First-principles data

Q: What does DFT-HSE06 give for the (100) surface of MgRuGa (Amm2) (14.7 Å film)?
A: The calculated bandgap is 0.00 eV.

Task: estimate the vdW-DF-C09 result for La2Ni2Ga (C2/c).
Answer: DOS near E_F (about ±0.2 eV) 0.718 states/eV per atom